Crystal	Space group	System	Method	Largest spin moment on one atom [μB]
CsRbPdCl6	F-43m	neutral Rb vacancy, 36-atom cell	GGA-PBEsol	0.022